DFT results

Crystal	Symmetry	Case	Theory	net μ_spin per cell [μ_B]	Largest local spin magnetic moment μ_spin [μ_B]
ZnY₆GeN₈	P-42m	neutral Zn antisite on the Y site (site 3 of 3), 32-atom cell	r2SCAN+D3(BJ)-ATM	1	0.190